Simulation summary

According to HSE06 on r2SCAN geometries, a Zn atom (bonded to 4 O at 1.90 to 2.03 Å) in a-InGaZnO4 (low density, 4.75 g/cc) (defect-free, quenched sample 3) (remark: such values missed their lab check; a learned potential made the glass) has a quadrupole coupling C_Q of ⁶⁷Zn of -26.2 MHz.